Computed values

HSEsol run on V8Te3Se in I4mm (remark: doubtful: it includes the strain energy of another functional's geometry) finished: V2Se–V2Te mixing energy (P4/nmm endmembers as reference) = 2.157 meV per atom